Computed values

## SrCaNi4F12 (C2/m, no. 12)
r2SCAN results
net magnetic moment: 0.4 μB/atom

## Mn2IrCo2CuAl2 (P-4m2), P-4m2 order with 67% unlike pairs
r2SCAN results
net magnetic moment: 1.2 μB/atom

## NiTa2Cl12 (P-1)
r2SCAN+rVV10 results
net magnetic moment: 0.1 μB/atom

## MnAu9Ni2 (P4/mmm, no. 123)
OFR2 results
net magnetic moment: 0.4 μB/atom